First-principles data

Within r2SCAN, Ba₃YRu₂O₉ (space group P-3m1) is found to have a field gradient Vzz (Y) of -1.60 ×10²¹ V/m², a field gradient's asymmetry (Y) of 0.00, a field gradient Vzz (Ru) of -1.09 ×10²¹ V/m², a field gradient's asymmetry (Ru) of 0.00, a quadrupole coupling size (Ru) of 12.1 MHz and a highest NQR line (Ru) of 3.64 MHz.
Y2CrZnAs2O2 (space group P-4m2) was studied in r2SCAN, where its site moments (Cr) equals 3.37 μB and its site moments (As) equals -0.04 μB.